| crystal | symmetry | system | theory | free-carrier plasma energy [eV] |
|---|---|---|---|---|
| AsNd4Te3 | C2/m, #12 | - | r2SCAN+rVV10, from the optical spectrum | 3.46 |
| barium mercury oxide (Ba4HgO) | Cmcm, #63 | - | r2SCAN, from the optical spectrum | 1.58 |
| Sr2NiSi | R3m | - | r2SCAN, from the optical spectrum | 3.20 |
| Ti3Si | P42/n | wavelength: 555, thickness: 10 | PBEsol, from the optical spectrum | 1.48 |